Simulation summary

Zn diffusion along the (10-13)[1-210] symmetric tilt grain boundary in hcp Ru was studied in DFT (PBEsol) (remark: the same calculation in r2SCAN missed its lab check), where its migration barrier of the pair of substitutional Zn and a vacancy on Ru sites (along [1-210]) equals 1.33 eV and its migration barrier of the pair of substitutional Zn and a vacancy on Ru sites (along [30-3-2]) equals 3.21 eV.